NbWTe4 (space group Cm, monoclinic), isolated sheet, 1-layer-thick film | r2SCAN+rVV10 | work function: 5.07 eV
HfNbC2 (space group R-3m, rhombohedral), (11-20) surface, 6.4 Å thick film | rev-vdW-DF2 | density of states within about 0.2 eV of the Fermi level: 0.421 states/eV per atom